Computed values

With DFT (r2SCAN), we obtain for C6H6BBrO2 (space group P-1) an E_g (r2SCAN, no SOC) of 3.83 eV.